NbTa₁₄Hf in Cmmm by r2SCAN => average Bader charge of Hf 0.89 e, average Bader charge of Ta -0.07 e, average Bader charge of Nb 0.09 e
BiNa₂K₃F₉ in P-3m1 by r2SCAN => average Bader charge of K 0.90 e, average Bader charge of Na 0.90 e, average Bader charge of Bi 2.53 e, average Bader charge of F -0.78 e
Sr2HfSnO6 in Fm-3m by r2SCAN => average Bader charge of Sr 1.65 e, average Bader charge of Hf 2.69 e, average Bader charge of Sn 2.61 e, average Bader charge of O -1.43 e
Al₂Mg₂Y in I4/mmm by r2SCAN => average Bader charge of Y 1.57 e, average Bader charge of Mg 1.40 e
Mg4Ga15Al in P4/mmm by r2SCAN => average Bader charge of Mg 1.58 e, average Bader charge of Ga -0.47 e, average Bader charge of Al 0.70 e
GaZn₃Cu₂ in C2/m by r2SCAN => average Bader charge of Cu -0.25 e, average Bader charge of Zn 0.14 e, average Bader charge of Ga 0.09 e
NiMg₂O₃ in P-3m1 by r2SCAN+U => average Bader charge of Mg 1.75 e, average Bader charge of Ni 1.28 e, average Bader charge of O -1.59 e
InNi₄Y₄ in C2/m by r2SCAN => average Bader charge of Y 1.51 e, average Bader charge of Ni -1.32 e, average Bader charge of In -0.75 e
Ni₂SrSi₃ in Cmcm by r2SCAN => average Bader charge of Sr 1.28 e, average Bader charge of Ni -0.50 e, average Bader charge of Si -0.09 e
In₃Au₃Cu₂Pd in P-62m by r2SCAN => average Bader charge of Pd -0.58 e, average Bader charge of Cu 0.13 e, average Bader charge of Au -0.58 e, average Bader charge of In 0.69 e
CrLiCs₂I₆ in P-3m1 by r2SCAN+U+rVV10 => average Bader charge of Cs 0.84 e, average Bader charge of Li 0.90 e, average Bader charge of Cr 1.27 e, average Bader charge of I -0.64 e
YIr12B6 in R-3m by r2SCAN => average Bader charge of Y 1.97 e, average Bader charge of Ir -0.26 e, average Bader charge of B 0.19 e
Fe₄La₂SrBa₅O₁₅ in Cc by r2SCAN+U => average Bader charge of Ba 1.56 e, average Bader charge of Sr 1.59 e, average Bader charge of La 2.12 e, average Bader charge of Fe 1.73 e, average Bader charge of O -1.37 e
AgKSeCl₆ in P312 by r2SCAN+rVV10 => average Bader charge of K 0.87 e, average Bader charge of Ag 0.65 e, average Bader charge of Se 1.30 e, average Bader charge of Cl -0.47 e
Sn₂Li₆O₇ in P-1 by r2SCAN => average Bader charge of Li 0.90 e, average Bader charge of Sn 2.52 e, average Bader charge of O -1.49 e
SnCu₂BaSe₄ in Ama2 by r2SCAN+rVV10 => average Bader charge of Ba 1.47 e, average Bader charge of Cu 0.38 e, average Bader charge of Sn 1.22 e, average Bader charge of Se -0.86 e
In₂Pd₄Ca₃ in C2/m by r2SCAN => average Bader charge of Ca 1.39 e, average Bader charge of Pd -1.05 e, average Bader charge of In 0.02 e
TaGaPbO₅ in C2/c by r2SCAN => average Bader charge of Pb 1.49 e, average Bader charge of Ga 1.96 e, average Bader charge of Ta 3.06 e, average Bader charge of O -1.30 e
Fe₆MnTi₅ in Immm by r2SCAN => average Bader charge of Ti 1.19 e, average Bader charge of Mn 0.09 e, average Bader charge of Fe -1.01 e
La2CoGa10 in I4/mmm by r2SCAN => average Bader charge of La 1.43 e, average Bader charge of Co -0.54 e, average Bader charge of Ga -0.23 e
BaLaSb2S6 in P21/c by r2SCAN+rVV10 => average Bader charge of Ba 1.51 e, average Bader charge of La 1.93 e, average Bader charge of Sb 1.25 e, average Bader charge of S -0.99 e
Y4C2Te in R-3m by r2SCAN+rVV10 => average Bader charge of Y 1.52 e, average Bader charge of C -2.37 e, average Bader charge of Te -1.33 e
AuTe₂S in P-1 by r2SCAN+rVV10 => average Bader charge of Au -0.25 e, average Bader charge of Te 0.41 e, average Bader charge of S -0.58 e
CsNH₂ in P1 by r2SCAN => average Bader charge of Cs 0.82 e, average Bader charge of N -1.31 e, average Bader charge of H 0.25 e
K2ZrGe2O6 in C2/m by r2SCAN => average Bader charge of K 0.86 e, average Bader charge of Zr 2.74 e, average Bader charge of Ge 1.82 e, average Bader charge of O -1.35 e
Ga₄Ni₄Eu₃ in I-43m by r2SCAN => average Bader charge of Eu 1.24 e, average Bader charge of Ni -0.56 e, average Bader charge of Ga -0.37 e
CH₈CuN₂O₅P₂ in C2/c by r2SCAN+rVV10 => average Bader charge of N -1.32 e, average Bader charge of H -0.04 e, average Bader charge of Cu 1.32 e, average Bader charge of C 2.01 e, average Bader charge of P 3.42 e, average Bader charge of O -1.44 e
Cs3BS3 in P21/c by r2SCAN+rVV10 => average Bader charge of Cs 0.80 e, average Bader charge of B 1.69 e, average Bader charge of S -1.36 e
Ag5(PO4)Te in P4/nmm by r2SCAN => average Bader charge of Ag 0.44 e, average Bader charge of P 3.84 e, average Bader charge of O -1.48 e, average Bader charge of Te -0.12 e
RuZrCaO₆ in P-31c by r2SCAN => average Bader charge of Ca 1.66 e, average Bader charge of Zr 2.65 e, average Bader charge of Ru 2.26 e, average Bader charge of O -1.10 e
Ga₂Ir₅La₂ in R-3m by r2SCAN => average Bader charge of La 1.58 e, average Bader charge of Ir -0.84 e, average Bader charge of Ga 0.52 e
FeLa₂C₄ in Ibam by r2SCAN => average Bader charge of La 1.70 e, average Bader charge of Fe 0.68 e, average Bader charge of C -1.02 e